ZrAl3 on β-Ga2O3(-201) / r2SCAN / interface energy: -2.25 J/m^2
NiSi on diamond(111) / r2SCAN / interface energy: 3.13 J/m^2
TiAl2 on BAs(001) / r2SCAN / interface energy: 1.18 J/m^2
Ni5Ga3 on Si(110) / r2SCAN / interface energy: 0.18 J/m^2
Ta on F-terminated diamond(001) / r2SCAN / interface energy: -1.50 J/m^2
RhSn on diamond(111) / r2SCAN / interface energy: 3.94 J/m^2
Pd2Ge on ZnO(0001) / r2SCAN / interface energy: 1.41 J/m^2
GdSi on Si(001), with segregated Ga / r2SCAN / interface energy: 0.74 J/m^2
GdSi on Si(110), with P segregated at the interface / r2SCAN / interface energy: 0.62 J/m^2
Ti2Ga3 on AlSb(001) / r2SCAN / interface energy: 1.18 J/m^2
HfRh3 on AlSb(001) / r2SCAN / interface energy: -0.04 J/m^2
Nb3Au on Ga2AsP(110) / r2SCAN / interface energy: 0.62 J/m^2
Ni2Si on Si(110) / r2SCAN / interface energy: 1.03 J/m^2
MoB on N-terminated diamond(001) / r2SCAN / interface energy: 4.48 J/m^2
TiSb2 on GaAs(110) / r2SCAN / interface energy: 0.98 J/m^2
NbC on GaSb(001) / r2SCAN / interface energy: 1.19 J/m^2
ZrN on β-Ga2O3(100) / r2SCAN / interface energy: -0.97 J/m^2
PdTe2 on 6H-SiC(0001) / r2SCAN / interface energy: 1.18 J/m^2
Pt3Sn on 3C-SiC(110) / r2SCAN / interface energy: 0.09 J/m^2
CuGa2 on InP(001) / r2SCAN / interface energy: 0.62 J/m^2
ScAu on diamond(110) / r2SCAN / interface energy: 3.14 J/m^2
Ca2N on ZnO(10-10) / r2SCAN / interface energy: -4.28 J/m^2
TiNi3 on diamond(111) / r2SCAN / interface energy: 3.40 J/m^2
Pt2Si on Si(111), with Er segregated at the interface / r2SCAN / interface energy: -0.31 J/m^2
V3Pd on AlGaN2(0001) / r2SCAN / interface energy: 0.64 J/m^2
YSi on Si(001), with In segregated at the interface / r2SCAN / interface energy: 0.85 J/m^2
ErZn12 on SiGe(110) / r2SCAN / interface energy: 0.81 J/m^2
Sc3Si5 on Si(111), with Be segregated at the interface / r2SCAN / interface energy: 0.54 J/m^2
Zr2Si on Si(001), with segregated Te / r2SCAN / interface energy: 0.62 J/m^2
MoNi3 on Si(110) / r2SCAN / interface energy: -0.31 J/m^2
Pd on SiGe(110) / r2SCAN / interface energy: -3.29 J/m^2
Sr5Si3 on ZnSe(110) / r2SCAN / interface energy: -1.61 J/m^2